Computed values

| Crystal | Space group | Case | Theory | Remark | Result |
|---|---|---|---|---|---|
| monoclinic Al2AsSb | Cm | - | SCAN | - | computed band gap 0.81 eV |
| trigonal BaCa2F6(10-10) slab | P-3m1 | 14.0 Å thick | PBEsol | - | surface energy 0.51 J/m2 |
| monoclinic Bi2Sb4Te9 | Cm | - | PBEsol+D3(BJ) | - | computed smallest direct gap 0.179 eV |
| rhombohedral MgZnGe2O6 | R3 | - | r²SCAN | - | volume 9.8 Å³/atom |
| rock-salt zirconium(III) nitride(001) slab | - | 11.5 Å thick | PBEsol | - | density of states within about 0.2 eV of the Fermi level 0.349 states/eV per atom |
| tetragonal Cd2SeS | P-4m2 | - | WC | - | mean electron effective mass 0.07 m_e |
| rhombohedral Al2NP(11-20) slab | R-3m | 4.7 Å thick | LDA | - | density of states within about 0.2 eV of the Fermi level 0.317 states/eV per atom |
| monoclinic GaAlAs2 | Cm | - | PBEsol | - | volume 23.0 Å³/atom |
| CdZnS2 | P3m1 | (11-20) surface, 7.9 Å film | PBEsol+D3(BJ) | - | surface energy 0.66 J/m2 |
| Ge5SiAsP5 | - | isolated sheet | PBE+D3(BJ) | doubtful | electron affinity 4.25 eV |
| monoclinic WMoSi4(100) slab | C2/m | 4.0 Å thick | PBE | - | work function 4.57 eV |
| zinc-blende boron monophosphide | - | neutral v_B center, 54 atoms/cell | PW91 | doubtful | net spin moment of the cell 0.141 μB; largest spin moment on one atom 0.023 μB |